Computed values

Compound	Symmetry	System	Functional	Remark	Result
TaNiGeSi	Pm	-	DFT-PBEsol	-	average distance from the Ta site to its 12 nearest neighbors 2.821 Å
Mg5HgO6	C2/m, no. 12	-	DFT-r2SCAN	-	calculated bandgap energy 1.65 eV
W2MoVS8	Pmm2, no. 25	(010) biaxial strain, ε = +0.75%	DFT (LDA)	-	average DOS within approximately ±0.4 eV of the Fermi level 0.235 states/eV per atom; strain energy 1.784 meV per atom; average in-plane stress (tensile positive) 2.244 GPa
chalcopyrite silver aluminum selenide	I-42d, no. 122	with the lattice vectors of AgGaSe2	DFT (LDA)	-	lowest zone-centre optic mode frequency (negative when imaginary) 17.61 cm^-1
γ-CuTi-type TiAg	-	(110) biaxial strain, ε = +0.8%	MACE-MPA-0 (machine-learned potential)	-	strain energy 0.557 meV per atom; average in-plane stress (tensile positive) 0.610 GPa
SnSbBr	P3m1, no. 156	-	optB88-vdW	doubtful	average DOS within approximately ±0.2 eV of the Fermi level 0.368 states/eV per atom
GeHf3O8	Cmmm	-	DFT-PBE	-	V/N 12.0 Å³ per atom
ordered CdSe0.5Te0.5	P3m1, no. 156	(0001) biaxial strain, ε = -0.8%	DFT-PBEsol	-	strain energy 1.090 meV per atom; average in-plane stress (tensile positive) -0.632 GPa